Calculated properties

r²SCAN predicts that Mn3Ca2Sb2O12 in R3, no. 146 (remark: the magnetic order is undecided) has a net spin moment of 0.00 μ_B/atom. GGA-PBE predicts that Tl3SbS4 in P-1, no. 2 has a net spin moment of 0.00 μ_B/atom. r²SCANh gives LuInTeO6 in P321 a net spin moment of 0.00 μ_B/atom. r²SCAN gives Al3AgTe5 in C2, no. 5 a net spin moment of 0.00 μ_B/atom. r²SCAN predicts that UCaBa2O6 in Fm-3m, no. 225 has a net spin moment of 0.00 μ_B/atom. r²SCAN+U predicts that Mn4ZnO5 in P3m1, no. 156 has a net spin moment of 0.00 μ_B/atom. GGA-PBE predicts that magnesium hafnate in R3c, no. 161 has a net spin moment of 0.00 μ_B/atom. r²SCAN predicts that PbRh3KS2 in R-3m, no. 166 has a net spin moment of 0.00 μ_B/atom.